GeSb2S4, 2D sheet
functional: HSE06@PBE
remark: doubtful
electron affinity: 5.8 eV

ZrAsBr, 2D sheet, +2.4% in-plane uniaxial strain perpendicular to the shortest lattice vector, other dimensions fixed
functional: PBE0@PBE
remark: doubtful
electron affinity: 2.8 eV